Compound, System, Theory, Remark, Quadrupole coupling C_Q of ⁶⁷Zn [MHz]
a-Ga-Zn-O (cation ratio Ga:Zn = 1:5), "Zn atom (bonded to 4 O; 1.87 Å from the defect) at an O vacancy (charge +2; the missing O was bonded to 4 Zn; nearest metals Zn at 1.9 Å, Zn at 2.0 Å, Zn at 2.3 Å, Zn at 2.4 Å and Ga at 2.9 Å)", HSE06 on r²SCAN geometries, such values missed their lab check; a learned potential made the glass, -30.1
a-Ga-Zn-O (cation ratio Ga:Zn = 1:2), "Zn atom (bonded to 4 O at 1.87 to 2.08 Å), pristine structure from quench run 7", r²SCAN with semicore states, such values missed their lab check; a learned potential made the glass, -31.5
a-In–Ga–Zn–O with cation ratio In:Ga:Zn = 2:1:3, "Zn atom (bonded to 5 O; 3.70 Å from the defect) at interstitial H (charge +1; as a hydroxyl; nearest metals Ga at 2.4 Å, In at 2.5 Å, Zn at 2.6 Å, Zn at 2.7 Å and In at 3.2 Å)", HSE06 on r²SCAN geometries, such values missed their lab check; a learned potential made the glass; includes a lasting rearrangement of the glass, 17.1
a-In-Zn-O (cation ratio In:Zn = 1:5), "Zn atom (bonded to 4 O; 3.97 Å from the defect) at interstitial H (charge -1; as H on metal; nearest metals Zn at 1.7 Å, Zn at 1.7 Å, Zn at 1.9 Å, Zn at 3.1 Å and Zn at 3.2 Å)", LAK on r²SCAN geometries, such values missed their lab check; a learned potential made the glass; usually not the lowest form at this charge, 21.0